Simulation summary

When Ag1 Au1 Sn8 (C222) ((100)-plane biaxial strain: -1%) is calculated with DFT (r2SCAN) (remark: doubtful), the energy relative to the unstrained cell is 1.598 meV/atom.
When perovskite lanthanum indium oxide (-2.25% [100] uniaxial strain, lateral dimensions fixed) is calculated with DFT-PBEsol, the energy relative to the unstrained cell is 5.446 meV/atom and the uniaxial stress, positive in tension is -5.645 GPa.
When Cu2 Ni1 Sn2 (P-6m2) (+2.4% shear, axes [1-100] and [0001]) is calculated with MACE-MPA-0 (machine-learned potential), the energy relative to the unstrained cell is 0.851 meV/atom and the shear stress is 0.680 GPa.
We ran r2SCAN+rVV10 on GeBi2Te4 (R-3m) (-0.75% uniaxial strain along [1-100]) and found that its energy relative to the unstrained cell is 0.342 meV/atom and its uniaxial stress, positive in tension is -0.440 GPa.
When CaO2 (C2/c) (+2% uniaxial strain along [010]) is calculated with DFT (LDA), the energy relative to the unstrained cell is 2.030 meV/atom and the uniaxial stress, positive in tension is 2.745 GPa.
We ran DFT-PBEsol on ordered AgCl0.75Br0.25 (I-42m) (uniaxial strain ∥ [001]: +1.5%) and found that its energy relative to the unstrained cell is 0.073 meV/atom and its uniaxial stress, positive in tension is 0.060 GPa.
We ran rVV10 on zirconium disulphide (P6_3mc) (uniaxial strain ∥ [11-20]: +3%) and found that its energy relative to the unstrained cell is 7.466 meV/atom and its uniaxial stress, positive in tension is 3.352 GPa.
When zinc telluride (uniaxial strain ∥ [001]: +2.4%) is calculated with DFT (LDA), the energy relative to the unstrained cell is 2.131 meV/atom and the uniaxial stress, positive in tension is 1.191 GPa.
When Br1 Ca1 I2 K1 (P1) (ε_biax = +3% in the (001) plane, all other strains zero) is calculated with DFT (r2SCAN), the energy relative to the unstrained cell is 8.073 meV/atom and the mean in-plane stress, positive in tension is 0.962 GPa.
We ran DFT (r2SCAN) on ordered Ge0.6Si0.4 (R-3m) ((0001)-plane biaxial strain: +1.5%) and found that its energy relative to the unstrained cell is 5.946 meV/atom and its mean in-plane stress, positive in tension is 2.854 GPa.
When Cu2ZnSnS4 (I-4) (+3.6% biaxial strain in the (001) plane) is calculated with PET-OMAD-S (machine-learned potential), the energy relative to the unstrained cell is 10.83 meV/atom and the mean in-plane stress, positive in tension is 2.433 GPa.
When Al4 S4 Se1 Te1 (Cm) (ε_biax = -4.5% in the (100) plane, all other strains zero) is calculated with rVV10, the energy relative to the unstrained cell is 47.44 meV/atom and the mean in-plane stress, positive in tension is -7.975 GPa.
When Ga2AlBN4 (P-42m) (+1.5% shear strain between [100] and [001]) is calculated with SCAN+rVV10, the energy relative to the unstrained cell is 1.467 meV/atom and the shear stress is 3.228 GPa.
We ran SCAN+rVV10 on ordered Si0.5Sn0.5 (Imm2) (uniaxial strain ∥ [001]: -1.5%) and found that its energy relative to the unstrained cell is 1.421 meV/atom and its uniaxial stress, positive in tension is -1.079 GPa.
We ran GFN1-xTB (tight binding) on B2 N1 P1 (P-4m2) (uniaxial strain ∥ [001]: +2%) and found that its energy relative to the unstrained cell is 4.322 meV/atom and its uniaxial stress, positive in tension is 7.858 GPa.
When CdZn5S4Se2 (P3m1) (+1.12% shear strain between [11-20] and [1-100]) is calculated with DFT (r2SCAN), the energy relative to the unstrained cell is 0.241 meV/atom and the shear stress is 0.322 GPa.
We ran PET-OMat-S (machine-learned potential) on ordered Sc0.5In0.5N (P3m1) (uniaxial strain ∥ [1-100]: -3%) and found that its energy relative to the unstrained cell is 6.121 meV/atom and its uniaxial stress, positive in tension is -4.138 GPa.
When Be4 O3 S1 (Amm2) ((001)-plane biaxial strain: -1%) is calculated with DFT-PBEsol, the energy relative to the unstrained cell is 1.829 meV/atom and the mean in-plane stress, positive in tension is -3.363 GPa.
When Mg2C (Fm-3m) (+1.5% biaxial strain in the (001) plane) is calculated with SevenNet-0+D3(BJ) (machine-learned potential), the energy relative to the unstrained cell is 5.780 meV/atom and the mean in-plane stress, positive in tension is 4.673 GPa.
When ordered Ga0.5Al0.5N (P-4m2) ((001)-plane biaxial strain: +0.8%) is calculated with DFT (LDA), the energy relative to the unstrained cell is 0.980 meV/atom and the mean in-plane stress, positive in tension is 2.131 GPa.
When WSTe (R3m) (+2% biaxial strain in the (0001) plane, other dimensions held) is calculated with rVV10, the energy relative to the unstrained cell is 10.75 meV/atom and the mean in-plane stress, positive in tension is 3.681 GPa.
We ran hybrid DFT (HSE06) on rock-salt zirconium(III) nitride (Fm-3m) ((111)-plane biaxial strain: -2.4%) (remark: doubtful) and found that its energy relative to the unstrained cell is 19.50 meV/atom.
When Co3 Hf1 In3 Zn3 Zr2 (Imm2) ((001)-plane biaxial strain: +0.5%) is calculated with hybrid DFT (HSE06), the energy relative to the unstrained cell is 0.252 meV/atom and the mean in-plane stress, positive in tension is 0.489 GPa.
We ran DFT-PBEsol on stannite Cu2HgSnTe4 ((001)-plane biaxial strain: +2.25%) and found that its energy relative to the unstrained cell is 4.822 meV/atom and its mean in-plane stress, positive in tension is 1.149 GPa.
When 3R-molybdenum(IV) selenide ((0001)-plane biaxial strain: +1.2%) is calculated with CHGNet 0.3.0+D3(BJ) (machine-learned potential), the energy relative to the unstrained cell is 3.501 meV/atom and the mean in-plane stress, positive in tension is 2.269 GPa.
We ran MACE-MPA-0+D3(BJ) (machine-learned potential) on Al5 As4 In2 P3 (R3m) (uniaxial strain ∥ [0001]: -1.5%) and found that its energy relative to the unstrained cell is 2.009 meV/atom and its uniaxial stress, positive in tension is -1.843 GPa.
We ran PET-OMat-S (machine-learned potential) on Fe4 Ge1 Si3 Y2 (Amm2) ((001)-plane biaxial strain: +1.2%) and found that its energy relative to the unstrained cell is 2.843 meV/atom and its mean in-plane stress, positive in tension is 2.528 GPa.
We ran DFT (LDA) on K1 S3 Tl1 (Cmc2_1) (+3.38% shear, axes [001] and [010]) and found that its energy relative to the unstrained cell is 1.027 meV/atom and its shear stress is 0.405 GPa.
When Mg2 S3 Se1 Zn2 (P3m1) (uniaxial strain ∥ [11-20]: -1%) is calculated with DFT-PBEsol, the energy relative to the unstrained cell is 0.445 meV/atom and the uniaxial stress, positive in tension is -0.660 GPa.
We ran LDA+U on Ag1 Cu1 Ga2 O4 (P-6m2) ((0001)-plane biaxial strain: -3.6%) and found that its energy relative to the unstrained cell is 32.08 meV/atom and its mean in-plane stress, positive in tension is -13.48 GPa.
When As1 Au2 Cs3 K1 P1 (Pm) ((001)-plane biaxial strain: +1%) is calculated with DFT-PBEsol, the energy relative to the unstrained cell is 0.334 meV/atom and the mean in-plane stress, positive in tension is 0.159 GPa.
When Ag1 B1 S2 (I-42d) (ε_biax = -3% in the (001) plane, all other strains zero) is calculated with DFT-PBEsol, the energy relative to the unstrained cell is 24.28 meV/atom and the mean in-plane stress, positive in tension is -8.669 GPa.